Calculated properties

crystal & case & functional & remark & result \\
\hline
Si–O bond cleavage in Si(OSiH$_3$)(OH)$_2$-OSiH$_3$ (a cluster model of SiO$_2$) by HF$_2$⁻ in aqueous solution & 1 further explicit water, etchant at 1 mol/L, associative path & DLPNO-CCSD(T)/CBS//B3LYP-D4 plus ωB97M-V/SMD solvation & this method missed its lab check; with so few waters the separated reactants lie too high, so the etchant seems too reactive & G(reactant complex) − G(separated reactants) at 25 °C 12.4 kJ mol⁻¹; Gibbs free energy of the first transition state (Si-F bond formation) relative to the separated reactants at 25 °C 41.8 kJ mol⁻¹; relative Gibbs energy of the intermediate adduct (25 °C, separated reactants taken as zero) 29.5 kJ mol⁻¹; ΔG(TS2, Si–O cleavage + H transfer) vs. separated reactants at 25 °C 40.6 kJ mol⁻¹; ΔG(separated reactants → product complex) at 25 °C 13.8 kJ mol⁻¹ \\
aqueous cleavage of the Ge-Ge bond of GeH2-Ge on an edge of a ten-atom cage cut from germanium and capped with H, as on a (100) face (a cluster model of germanium) by HF & microsolvated by 3 additional H2O, c(etchant) = 1 mol/L, direct path without an adduct & ωB97M-V/SMD//B3LYP-D4 & this method missed its lab check & G(reactant complex) − G(separated reactants) at 25 °C 23.4 kJ mol⁻¹; activation free energy with respect to the isolated reactants at 25 °C (Ge–Ge scission with Ge–F formation and 4 H transfers) 163.4 kJ mol⁻¹; ΔG(separated reactants → product complex) at 25 °C 37.9 kJ mol⁻¹ \\